Simulation summary

Within AM05, Sb substituting for Te (site 4 of 5) in Cd5ZnSeTe5 in P3m1 (1 in 15) (remark: doubtful: the moment doesn't fit the electron count, so bands are partly filled on this k-mesh) is found to have a total spin magnetic moment of the cell of 0.548 μB and a highest spin moment of any atom of 0.181 μB.

Within WC, ZnCdS2 (11-20) in P3m1, No. 156 (7.9 Å film) is found to have an ionisation energy of 6.12 eV.

The (10-10) surface of TiMoN2 in P-3m1 (7.4 Å film) was studied in PBEsol, where its nearest-neighbor distance averaged over all atoms equals 2.067 Å, its film thickness (nucleus to nucleus) equals 6.117 Å and its minimum atomic pair distance r_min equals 1.982 Å.

Within LAK, the Vac_Ti (q = 0) defect in rutile TiO2 (24-atom cell) is found to have a total spin magnetic moment of the cell of 4 μB and a highest spin moment of any atom of 0.681 μB.